First-principles data

formula  case  functional  remark  nearest-neighbour Sc distance of the extra N after relaxation [Å]  distance from the added N to the nearest N (after relaxation) [Å]  nearest-neighbour Al distance of the extra N after relaxation [Å]
short-circuited TiN(111)/wz-Al0.67Sc0.33N(0001)/TiN(111) heterostructure with each electrode terminated by its Ti plane  8 cation planes thick, ordered alloy with zigzag chains of the rarer cation, rock-salt TiN strained to fit the film, abrupt single-domain model, polarized from bottom to top, with one added N atom in the layer of cation plane 5 from the bottom, one per 55 Å², neutral cell  r²SCAN+rVV10  not checked against measurements; the electrode is strained by up to 5.6%  2.12  1.48  1.84